Formula & Case & Functional & Remark & Energy of the solute at its most stable segregation site minus that at an interstitial site in bulk NiSi₂ [eV] \\
\hline
interstitial F at the Σ5 (310)[001] symmetric tilt grain boundary in fluorite NiSi2 & one solute atom per 0.92 nm² & PBEsol & not checked against measurements & -2.07 \\